Crystal	System	Method	Remark	log10 k (k in s⁻¹, reaction from the adsorbed state, 25 °C)	log10 k (k in s⁻¹, reaction from the adsorbed state, 250 °C)	log10 k (k in s⁻¹, reaction from the adsorbed state, 600 °C)
α-cristobalite SiO2(101) surface with 4.9 OCH3 groups per nm²	etch step (*O)3Si(OCH3) + HF(g) + H2O(g) → (*O)3SiF + CH3OH(g) + H2O(g) (HF replacing OCH3, with H2O as the proton's relay), supercell cross-section 1.63 nm²	transition-state theory on HSE06-D3(BJ)//r2SCAN+rVV10 with a CCSD(T) cluster correction	r2SCAN+rVV10 missed its lab check on barriers	-7.0	0.7	4.8